Simulation summary

1. Bi12MoO20 (I23, no. 197): DFT-PBEsol ρ 8.95 g/cm³, energy above the convex hull of competing phases 54 meV atom⁻¹, electronic DOS g(E_F) 0.27 per eV per atom
2. HgCd3Te4 (Amm2), (011) surface: r2SCAN+rVV10 surface energy per unit area 0.20 J m-2
3. FeCo2Si3 (Cmmm, no. 65): DFT (r2SCAN) ρ 6.87 g/cm³, energy above the convex hull of competing phases 104 meV atom⁻¹, E_coh 5.01 eV atom⁻¹, electronic DOS g(E_F) 0.23 per eV per atom
4. CsNaSiAs2 (Cmme, no. 67): r2SCAN+rVV10 ρ 3.80 g/cm³, energy above the convex hull of competing phases -17 meV atom⁻¹, E_coh 3.13 eV atom⁻¹
5. Ga23Ge2As23 (P3m1, no. 156): DFT (r2SCAN) total magnetic moment per atom 0.00 μ_B/atom
6. KNaMgSnSe4 (P-42c): hybrid DFT (HSE06) calculated smallest valence-to-conduction band separation at the same k-point 2.86 eV
7. TaV3Te2 (C2/m): DFT-PBEsol ρ 9.18 g/cm³, energy above the convex hull of competing phases 74 meV atom⁻¹, electronic DOS g(E_F) 0.58 per eV per atom
8. TaRu4Al3 (P4/mmm, no. 123): DFT (r2SCAN) atomic volume 13.9 Å³/atom
9. La2YScO6 (P2_1/c, no. 14): DFT (r2SCAN) total magnetic moment per atom 0.00 μ_B/atom
10. Zn5In4As4Te5 (Cmc2_1, no. 36): r2SCAN+rVV10 enthalpy of formation -0.45 eV atom⁻¹
11. K2TiAs2 (Ibam, no. 72): DFT (r2SCAN) total magnetic moment per atom 0.00 μ_B/atom
12. Mg8Be8PbSn15P32 (P1): r2SCANh atomic volume 22.2 Å³/atom
13. GdBi11Ge12Te36 (P3, no. 143): r2SCAN+rVV10 ρ 6.42 g/cm³, energy above the convex hull of competing phases 30 meV atom⁻¹, E_coh 3.07 eV atom⁻¹
14. BaY4Ga5 (Cmcm, no. 63): r2SCAN+rVV10 (remark: the magnetic order is undecided) highest magnetic moment on any atom 0.14 Bohr magnetons, magnetisation μ_0M 0.03 T, unsigned degree of spin polarisation at E_F 17 %
15. Co2WGa (Fm-3m, no. 225), elements: metals: DFT (r2SCAN) energy cost of the most favourable interchange of two atoms of different species -0.57 eV
16. Co2FeSi (Cmcm, no. 63), (221) facet: RPBE DFT (RPBE) adsorption energy for O* -0.49 eV, DFT (RPBE) adsorption energy for C* 1.84 eV, RPBE adsorption energy difference E_ads(C) − E_ads(O) 2.33 eV